Simulation summary

tetragonal titanium dihydride, +1% biaxial strain in the (110) plane, other dimensions held / DFT-PBEsol / wavenumber of the lowest-lying optical phonon at the Brillouin zone centre (negative if imaginary) 1111 cm^-1
CdZnSeTe (space group P3m1, no. 156) / DFT-HSE06 / calculated E_gap 1.55 eV